When MoO2Cl2 adsorbed on amorphous HfO<sub>2</sub> with 6.7 OH/nm² (simulation cell cross-section 1.19 nm²) is calculated with optB88-vdW//r²SCAN+rVV10 (remark: not checked against measurements; one patch of a glass that a learned potential made), the E<sub>ads</sub> of the molecule (negative = bound) is -1.70 eV.

When pentakis(dimethylamido)tantalum adsorbed on a full inhibitor layer of (dimethylamino)trimethylsilane (bound by SiMe3(NMe2) + H* → SiC3H9* + C2H7N; 2.8 per nm²) on amorphous SiO<sub>2</sub> with 4.1 OH/nm² (simulation cell cross-section 1.45 nm²) is calculated with rev-vdW-DF2//r²SCAN+rVV10 (remark: not checked against measurements; one patch of a glass that a learned potential made; the slab has a lower form), the E<sub>ads</sub> of the molecule (negative = bound) is -0.59 eV.

When acetic acid adsorbed on NH<sub>2</sub>/NH-terminated amorphous Si<sub>3</sub>N<sub>4</sub> (4.3 NH<sub>2</sub>/nm², 4.3 NH/nm²) (simulation cell cross-section 1.16 nm²) is calculated with rev-vdW-DF2//r²SCAN+rVV10 (remark: not checked against measurements; one patch of a glass that a learned potential made; the slab has a lower form), the E<sub>ads</sub> of the molecule (negative = bound) is -0.93 eV.

We ran rev-vdW-DF2//r²SCAN+rVV10 on tetrakis(dimethylamido)hafnium adsorbed on a full inhibitor layer of aniline (bound by aniline → C6H6N* + ½ H2; 2.6 per nm²) on clean Mo(110) (simulation cell cross-section 1.54 nm²) (remark: not checked against measurements) and found that its E<sub>ads</sub> of the molecule (negative = bound) is -0.76 eV.

We ran HSE06-D3(BJ)//r²SCAN+rVV10 on tricarbonyl(trimethylenemethane)ruthenium adsorbed on a full inhibitor layer of butylphosphonic acid (bound by BuPO3H2 + OH* → PC4H10O3* + H2O; 4.5 per nm²), less one molecule per cell, on hydroxylated (-111) surface of monoclinic ZrO<sub>2</sub>, with 4.5 bridging OH groups per nm² (simulation cell cross-section 1.33 nm²) (remark: not checked against measurements; the reference layer relaxed to a lower form) and found that its E<sub>ads</sub> of the molecule (negative = bound) is -0.57 eV.

When HfCl4 adsorbed on a full inhibitor layer of 3-hexyne (bound by hexyne → C6H9* + ½ H2; 3.4 per nm²), less one molecule per cell, on clean W(110) (simulation cell cross-section 1.48 nm²) is calculated with r²SCAN+rVV10 (remark: not checked against measurements), the E<sub>ads</sub> of the molecule (negative = bound) is -0.62 eV.

We ran optB88-vdW//r²SCAN+rVV10 on BCl3 adsorbed on H-passivated Si(110) with a single H bonded to every outermost Si atom (simulation cell cross-section 1.25 nm²) (remark: not checked against measurements) and found that its E<sub>ads</sub> of the molecule (negative = bound) is -0.39 eV.

We ran rev-vdW-DF2//r²SCAN+rVV10 on dicarbonyl(cyclopentadienyl)(ethyl)ruthenium adsorbed on a full inhibitor layer of bis(dimethylamino)dimethylsilane (bound by SiMe2(NMe2)2 → SiC6H17N2* + ½ H2; 1.9 per nm²) on clean Ru(0001) (simulation cell cross-section 1.57 nm²) (remark: not checked against measurements) and found that its E<sub>ads</sub> of the molecule (negative = bound) is -0.52 eV.